single gas-phase pair of neutral He and Ca atoms, lowest-energy electronic solution found, vs. two non-interacting atoms by scalar-relativistic Hartree-Fock (remark: not checked against measurements) -> interaction energy (0.25 Å apart) 684.4 eV, interaction energy (0.3 Å apart) 475.3 eV, interaction energy (0.35 Å apart) 337.4 eV, interaction energy (0.4 Å apart) 244.2 eV, interaction energy (0.45 Å apart) 180.4 eV, interaction energy (0.5 Å apart) 136.1 eV
single gas-phase pair of neutral Mn and Ru atoms, lowest-energy electronic solution found, vs. two non-interacting atoms by scalar-relativistic PBE0 (remark: not checked against measurements) -> interaction energy (0.25 Å apart) 11160.6 eV, interaction energy (0.3 Å apart) 7232.6 eV, interaction energy (0.35 Å apart) 4841.3 eV, interaction energy (0.4 Å apart) 3374.9 eV, interaction energy (0.45 Å apart) 2413.2 eV, interaction energy (0.5 Å apart) 1768.4 eV
single gas-phase pair of neutral Mg and Br atoms, lowest-energy electronic solution found, vs. two non-interacting atoms by scalar-relativistic MP2 (remark: not checked against measurements) -> interaction energy (1.2 Å apart) 35.79 eV, interaction energy (1.3 Å apart) 24.23 eV, interaction energy (1.4 Å apart) 15.76 eV, interaction energy (1.5 Å apart) 9.612 eV, interaction energy (1.6 Å apart) 5.246 eV, interaction energy (1.8 Å apart) 0.151 eV
an isolated pair of neutral Lu and Os atoms, lowest electronic state found, relative to the separate atoms by scalar-relativistic MP2 (remark: not checked against measurements) -> interaction energy (0.8 Å apart) 767.3 eV, interaction energy (0.9 Å apart) 441.0 eV, interaction energy (1 Å apart) 257.8 eV